At the r²SCAN+rVV10 level, the etch step (*O)2SiF2 + H2O(g) + H2O(g) → (*O)SiF2(OH) + *OH + H2O(g) (H2O breaking the Si-O back bond, with a second H2O as the proton's relay) on α-quartz SiO<sub>2</sub>(0001) surface with 9.7 geminal OH groups per nm² (in-plane cell area of 1.44 nm²) (remark: not checked against measurements; a better way to the gas may need less) shows a desorption energy E<sub>des</sub> of the volatile product of 0.66 eV.